* amorphous InGaZnO4 (cooled at 270 K/ps), Ga atom (neighbours O at 1.84, 1.85, 1.99 and 2.10 Å; nearest metal In at 2.98 Å; 2.04 Å from the defect) with the most spin in its sphere at an O vacancy (charge +1; the missing O was bonded to 2 In and 1 Ga; nearest metals Ga at 2.0 Å, In at 2.3 Å, In at 2.6 Å, Zn at 2.8 Å and In at 3.1 Å): LAK on r2SCAN geometries (remark: a learned potential made the glass; this form is never the stable one in HSE06) s contribution to the local spin moment in the PAW sphere 0.046 electrons, on-site p spin magnetisation within the PAW radius 0.040 electrons, d contribution to the atomic spin moment inside the PAW sphere 0.004 electrons
* hexagonal GaN, Sc_{Ga}–V_{N}, net spin 0 μB at charge +3 and 1 μB at charge +2, in a metastable form at charge +2: DD-r2SCAN (remark: the pair isn't bound at some charges; such values missed their lab check) reorganisation energy λ for q = +3, starting at the q = +2 equilibrium geometry 0.99 eV, reorganisation energy λ for q = +2, starting at the q = +3 equilibrium geometry 1.07 eV
* the gas-phase dissociative electron attachment e⁻ + AsH2Me → AsHMe⁻ + H: B2GP-PLYP-D3(BJ)//ωB97X-D3(BJ) (remark: not checked against measurements) thermodynamic threshold energy at 0 K 2.17 eV
* clean (0001) facet of Ru, reaction HfCp2Cl2 → C10H9Cl2Hf* + H* (by C-H scission; HfCp2Cl2 = dichlorobis(cyclopentadienyl)hafnium) at a full inhibitor layer of aniline (bound by aniline → C6H6N* + ½ H2; 1.9 per nm²), 1.57 nm² cell, gas at 10 Pa: transition-state theory on optB88-vdW//r2SCAN+rVV10 (remark: not checked against measurements; assumes that the H is carried off; with estimated vibrations) log10 of net reaction events per site per second at 150 °C, disregarding competing reactions 4.0, log10 of net reaction events per site per second at 250 °C, disregarding competing reactions 3.4, log10 of net reaction events per site per second at 350 °C, disregarding competing reactions 2.7
* TiN (space group Fm-3m, #225), Cu diffusion by exchange with a vacancy, on N's site, paired with a vacancy of N, rich limits set by the pure elements or spontaneous vacancies, ignoring other compounds: optB86b-vdW on r2SCAN geometries (remark: the same calculation in r2SCAN missed its lab check; diffusion in real samples may be far faster) activation energy for diffusion including vacancy formation in the titanium-rich limit 2.84 eV, activation energy for diffusion including vacancy formation in the nitrogen-rich limit 5.36 eV
* Ge DB with Ge_2O backbonding near the GeO2/Ge(001) interface, 0.9 Å into the Ge from interface 1, total charge 0, reaction: Ge-H → H in one of that atom's back bonds: RPBE + transition-state theory with a kT/h prefactor (remark: one path at one site in one model; not checked against measurements) base-10 logarithm of the zero-point-corrected forward rate in s⁻¹ at 125 °C -0.3, base-10 logarithm of the zero-point-corrected forward rate in s⁻¹ at 400 °C 5.3, base-10 logarithm of the reverse rate constant (s⁻¹) including zero-point energy at 125 °C 6.5, base-10 logarithm of the reverse rate constant (s⁻¹) including zero-point energy at 400 °C 9.3
* CH4* → CH3* + H* on Mo(110): rev-vdW-DF2 (remark: this method missed its lab check) forward activation barrier from the adsorbed reactant 0.69 eV, transition-state energy referenced to the vapour-phase reactant 0.57 eV
* Sb in place of one Nb atom in the top plane of the Nb(110) surface: rev-vdW-DF2 (remark: this method missed its lab check on pure metals) substitution energy of Sb for Nb (Sb referenced to gas-phase SbH3 minus 3/2 H2, Nb to solid Nb) -3.47 eV, segregation energy relative to the equivalent site 4.6 Å below the surface (negative if this site is favored) -1.17 eV
* clean (110) surface of NiAl, N atom (bonded to 3 C and Al) of intact adsorbed AlH3(NMe3), coverage 1.08 per nm²: r2SCAN on r2SCAN+rVV10 geometries (remark: the hole is probably overscreened in this small cell) Bader charge on core-ionised N, counting the hole's positive charge -1.20 e, ΔN_Bader of the adsorbate (core-hole state minus ground state, overestimates charge transfer) 0.46
* aqueous [Cu(NH2OH)(OH)], linear, singlet, ligand bound by 1 amine N, protonated at O on N; ligand, in any protonation state: hydroxylamine: B3LYP-D4/C-PCM with 12 explicit outer waters mean Cu–N_amine distance 1.921 angstrom, average Cu–OH bond length 1.852 angstrom, no. of H-bonds donated to outer H₂O 3, count of accepted hydrogen bonds from outer-sphere water 3
* Si(100)-(2×1) with the dangling bond of every dimer atom saturated by one Cl, surface Si atom (bonded to Cl and 3 Si; 1.9 Å below the adsorbate-free surface's top heavy atom) beside reacted Zr(NMe2)4 (split into C6H18ClN3Zr (with Cl from the slab, with no bond to the surface) and C2H6N (on Si)), coverage 0.85 per nm²: HSE06 ΔSCF on r2SCAN+rVV10 geometries (remark: its lab check passed, but had no case like this; other products may be lower; less sure, as electrons probably drifted into a level that the hole pulls down) silicon 2p3/2 ionisation energy referred to the adsorbate-free surface's vacuum level after calibration against a single measured line 106.07 eV, Si 2p3/2 CLS relative to the substrate component 1.00 eV
* a-SiO2 with OH coverage of 4.1 nm⁻², C atom (in C8H25N4Sn; bonded to 3 H and N; one of 8 alike) of reacted Sn(NMe2)4 (turned into C8H25N4Sn (with H from the slab, on O)), coverage 0.69 per nm²: HSE06 ΔSCF on r2SCAN+rVV10 geometries (remark: not checked against measurements; one small patch, and a learned potential made the glass; the surface is metastable, as it has a lower form; other products may be lower) ΔBE(C 1s) relative to C bound to 3 H and N in TDMASn vapor 0.29 eV
* gaseous CFClBrI, name: bromochlorofluoroiodomethane: B2GP-PLYP-D3(BJ)//ωB97X-D3(BJ) vertical IP 9.86 eV, adiabatic ionisation potential (AIP) 9.68 eV
* baddeleyite-type HfO2, Nb_{Hf}–V_{O}, on the O site with 3 Hf neighbours at a mean 2.08 Å, net spin 1 μB at charge +2 and 0 μB at charge +1: r²SCAN configuration coordinate displacement ΔQ for the +2/+1 transition 3.17 amu^½ Å, ΔR_max between charge states +2 and +1 0.15 angstrom
* clean (10-10) surface of AlN, C atom (in C2H5S; bonded to 2 H, C and S) of reacted EtSH (split into C2H5S (on Al) and H (on N)), coverage 1.08 per nm²: r2SCAN ΔSCF on r2SCAN+rVV10 geometries (remark: not checked against measurements; other products may be lower) core-level C 1s binding-energy shift (relative to C bonded to 2 H, C and S in gaseous EtSH) -1.69 eV, initial-state part of the C 1s shift (relative to C bonded to 2 H, C and S in gaseous EtSH) -0.17 eV, final-state (screening) part of the C 1s shift (relative to C bonded to 2 H, C and S in gaseous EtSH) -1.52 eV
* reaction MoCl5(NCO)(g) + e⁻ → MoCl4(NCO)⁺(g) + Cl(g) + 2e⁻: PBE0-D3(BJ)//ωB97X-D3(BJ) (remark: not checked against measurements) thermodynamic threshold energy at 0 K 10.26 eV